DFT-PBEsol predicts that Si3CSn2 (Imm2, orthorhombic) (+0.75% biaxial strain in the (100) plane) (remark: without LO-TO splitting) has a maximum zone-center phonon frequency (no LO-TO splitting) of 506 cm-1.